Zn₂OS [I4̄2d, No. 122] by DFT-PBEsol -> incompressibility 108 GPa
Ti-Mo-Al compound TiMo₂Al [Ama2, No. 40] by DFT-PBEsol -> electrical resistivity at 300 K 114 uOhm cm
RbSnAlF6 [P1], on the lattice of CsSnAlF6 by DD-r²SCANH -> calculated E_g 8.0 eV
zincblende BeS by DFT-r2SCAN -> calculated direct gap E_g,dir 6.238 eV
titanium boride TiB [Pnma, No. 62] by DFT-r2SCAN -> density of states N(E) averaged over approximately E_F ± 0.4 eV 0.492 states/eV per atom
Ru-Rh-Zn-Sn compound RuRhZnSn [F4̄3m, No. 216] by rev-vdW-DF2 -> volume per atom 15 Å^3/atom
ordered Ba₀.₅Ca₀.₅AuP [P3̄m1, No. 164] by M05 -> calculated E_g 0.6 eV
silver aluminum sulfide AgAlS₂ [Pna2₁, No. 33] by DFT-r2SCAN -> a-axis lattice constant 6.597 angstrom, unit cell dimension b 8.006 angstrom, cell length c 6.456 angstrom, crystal density 3.876 g cm⁻³, mean distance to the closest neighbouring atom 2.324 angstrom, d_min(S–first shell) 2.249 angstrom [experiment: AgAlS2 (chalcopyrite, I-42d): density 3.94 g/cm³]
niobium vanadium oxide NbVO₅ [Ama2, No. 40], ε_biax = +1.2% in the (001) plane by DFT-r2SCAN -> E_strain 0.985 meV per atom, mean in-plane normal stress in the tension-positive convention 0.653 GPa
Mg-Sc-Co-Ni compound MgScCo₂Ni₂ [Imm2, No. 44] by r²SCAN+rVV10 -> heat of formation -0.3 eV atom⁻¹
Al-Sc-Ir-Pt compound AlScIrPt [F4̄3m, No. 216], constrained to the MgScIrPt lattice by DFT (LDA) -> density of states N(E) averaged over approximately E_F ± 0.2 eV 0.584 states/eV per atom, Fermi velocity averaged over the Fermi surface 5.172 10⁵ m/s
Au3TaSe2Te2 [Cmm2] by DFT-HSE06 -> calculated E_g 1.5 eV
NiAs-type VP [P6₃/mmc, No. 194], starting from the NiAs-type structure by PBEsol+DMFT -> largest local d moment surviving at long times in the paramagnet 0.267 μB, instantaneous d-shell moment (maximum over sites) 1.870 μB, quasiparticle mass enhancement 1.344
TiAlN2 [I41/amd] by DFT-PBEsol -> elastic tensor component C33 538.0 GPa, elastic tensor component C44 210.9 GPa, Poisson's ratio ν_H in the Hill approximation 0.206, longitudinal wave speed c_L in a polycrystal 10.65 km/s, v_t (polycrystal) 6.477 km/s, Debye temperature Θ_D from the average sound velocity 1029 K
SiO₂ [P2₁/c, No. 14] by DFT-r2SCAN -> a-axis lattice constant 8.530 angstrom, unit cell dimension b 4.964 angstrom, cell length c 9.827 angstrom, crystal density 2.319 g cm⁻³, mean distance to the closest neighbouring atom 1.611 angstrom, lattice parameter β (conventional cell) 124.2 deg [experiment: SiO2 (amorphous, fused quartz glass): density 2.2 g/cm³ (293 K)]
yttrium copper arsenide YCu₂As₂ [P3̄m1, No. 164] by DFT-HSE06 -> heat of formation -0.7 eV atom⁻¹